First-principles data

Formula	System	Functional	Remark	log₁₀ of uptake rate on TiN(100) over SiO2 (lower limit, 150 °C)	Upper estimate of the log10 relative uptake rate, TiN (100) versus SiO2, at 150 °C
bare TiN(100) versus amorphous SiO2 with 4.1 OH per nm²	initial uptake of (2,4-dimethylpentadienyl)(ethylcyclopentadienyl)ruthenium after the inhibitor ethanol (100 Pa; a layer with a one-molecule gap in each cell wherever it stays), precursor at 10 Pa	transition-state theory on r2SCAN+rVV10 (no better than guessing on published processes)	this method missed its lab check on sticking probabilities; first steps on ideal surfaces, not a film's selectivity; one patch of a glass that a learned potential made; the limits are for a further step that takes 1 s or no time; the slab has a lower form; this approach missed its lab check on selectivity; uptake on SiO2 is rough; uptake on TiN(100) is rough	-46.6	-38.8